Computed values

Within HSE06+D3, C<sub>18</sub>H<sub>10</sub>Cl<sub>2</sub> (P-1) (at 2 GPa) is found to have a distance from Cl to its farthest first-shell neighbor of 1.712 Å and a ΔV/V of -11.50 %.

C<sub>4</sub>H<sub>20</sub>B<sub>4</sub>Cl<sub>2</sub>N<sub>2</sub>O<sub>6</sub> (P-1) (at 1 GPa) was studied in HSE06+D3, where its distance from Cl to its farthest first-shell neighbor equals 2.142 Å and its ΔV/V equals -6.635 %.